When Heusler Ru2TaGa in Fm-3m is calculated with DFT-r2SCAN, the computed energy band gap is 0.00 eV.
When KBa4GaAs2Te3 in P21/c, #14 is calculated with DFT-HSE06, the computed energy band gap is 1.85 eV.